Computed values

[r²SCAN] C5 Nb5 Zr1(001) surface in C2/m, outermost layer NbC, subsurface NbC and ZrC: E_vac − EF = 3.7 eV
[r²SCAN] Pt1 Sc1 Sn1(0001) surface in P-62c, outermost layer a half-occupied layer of Pt, subsurface 3 Sn: E_vac − EF = 4.6 eV
[r²SCAN] Sc3Rh5B2 in P4/mbm, (210) surface, ending in Sc over Sc3Rh3: E_vac − EF = 3.8 eV
[r²SCAN] B1 Co4 Tm1(10-11) surface in P6/mmm, outermost layer Co, subsurface Co and 2 Co: E_vac − EF = 4.6 eV
[r²SCAN] Ir2 Ni3(0001) surface in R-3m, outermost layer Ni, subsurface Ni: E_vac − EF = 4.5 eV
[r²SCAN] Ga1 Mg1 Y1(10-10) surface in P-62m, outermost layer Mg, subsurface Ga1 Mg1 Y1: E_vac − EF = 3.4 eV
[r²SCAN] FeGa5 in I4/mcm, (001) surface, ending in 2 Ga over Fe: E_vac − EF = 4.4 eV
[r²SCAN] Sc2PtCuGa4 in Amm2, (102) surface, ending in Sc over Ga: E_vac − EF = 3.9 eV
[r²SCAN] Cu1 Ga1 Rh2(111) surface in Fm-3m, outermost layer a half-occupied layer of Rh, subsurface Ga: E_vac − EF = 4.6 eV
[r²SCAN] La2Mg4RhIr in Amm2, (100) surface, ending in Mg over LaIr: E_vac − EF = 3.3 eV
[r²SCAN] B7 Cr1 Ho3(010) surface in Cmcm, outermost layer 2 B, subsurface Ho: E_vac − EF = 3.3 eV
[r²SCAN] B2 La3 N4(011) surface in Immm, outermost layer a half-occupied layer of La, subsurface N: E_vac − EF = 1.3 eV
[r²SCAN] Nb3 Si2(100) surface in P4/mbm, outermost layer Si, subsurface Nb: E_vac − EF = 4.3 eV
[r²SCAN] Au1 In4 Rh1(101) surface in P4/mmm, outermost layer In, subsurface In and RhAu: E_vac − EF = 4.2 eV
[r²SCAN] CaIr2P2 in P3221, (0001) surface, ending in half a plane of CaIr over P: E_vac − EF = 4.4 eV
[r²SCAN] Si11 Y8(001) surface in Imm2, outermost layer 2 Y, subsurface 2 Si and 2 Si: E_vac − EF = 2.4 eV
[r²SCAN] Ga1 Ho1 Pd1(100) surface in Pnma, outermost layer Ho, subsurface Ho: E_vac − EF = 3.0 eV
[r²SCAN] Ag1 Pt5 Si1(100) surface in P4/mmm, outermost layer Pt3Si, subsurface Pt2Ag: E_vac − EF = 5.5 eV
[r²SCAN] C14 TiZn2(10-11) surface, outermost layer a half-occupied layer of Ti, subsurface 2 Zn: E_vac − EF = 4.3 eV
[r²SCAN] Sn1 Zr8(110) surface in I4/mmm, outermost layer Zr2Sn, subsurface 3 Zr: E_vac − EF = 3.7 eV
[r²SCAN] Cu3 Mn1(101) surface in I4/mmm, outermost layer a half-occupied layer of Cu, subsurface Mn: E_vac − EF = 4.1 eV
[r2SCAN+rVV10] As4 Ge1 Hg2 Si1(110) surface in I-4, outermost layer a half-occupied layer of As, subsurface As and HgSi: E_vac − EF = 5.0 eV
[r²SCAN] Ca4Mg3Ag in P4/mmm, (001) surface, ending in Ca over Ag: E_vac − EF = 2.9 eV
[r²SCAN] Cu1 Ge6 La2(100) surface in Amm2, outermost layer La2Ge2, subsurface CuGe4: E_vac − EF = 3.2 eV
[r²SCAN] FeCo3Ga2 in P-3m1, (10-11) surface, ending in 0.5 Co (out of 3 Co) over half a plane of Ga, 2.5 Co (out of 3 Co) and Fe2Ga: E_vac − EF = 4.4 eV
[r²SCAN] Cr1 Pt1 Ti2(001) surface in P4/mmm, outermost layer Pt, subsurface Ti: E_vac − EF = 4.6 eV
[r²SCAN] C5 Hf6 O1(001) surface in C2/m, outermost layer a half-occupied layer of C2O, subsurface 3 Hf: E_vac − EF = 5.2 eV
[r²SCAN] La1 Mg4 Rh1(101) surface in Pmma, outermost layer a half-occupied layer of Mg, subsurface La: E_vac − EF = 3.1 eV
[r²SCAN] orthorhombic Cu2GeSe3(011) surface, outermost layer a half-occupied layer of Cu, subsurface Se: E_vac − EF = 4.8 eV
[r²SCAN] S2 Sc3 Se2(100) surface in C2/m, outermost layer a half-occupied layer of Sc, subsurface SeS: E_vac − EF = 2.3 eV
[r2SCAN+rVV10] Ce1 Se3 Yb1(001) surface in Cmcm, outermost layer Se, subsurface Yb: E_vac − EF = 5.1 eV
[r²SCAN] Rh1 V1(100) surface in Cmmm, outermost layer V, subsurface V: E_vac − EF = 4.0 eV